{"formula": "Pb4Sr2Te3Se3", "sg": "No. 12", "xc": "mBEEF", "remark": "doubtful: it includes the strain energy of another functional's geometry", "enthalpy of formation [eV per atom]": -1.0}
{"formula": "CuPd2Zr", "case": "thin (100)-oriented layer, ~8 Å slab cut parallel to {110} of the tetragonal parent structure, with Au occupying the outermost Cu sites", "xc": "PBEsol", "density of electronic states g(E) within roughly 0.2 eV on either side of the Fermi level [states/eV per atom]": 0.827}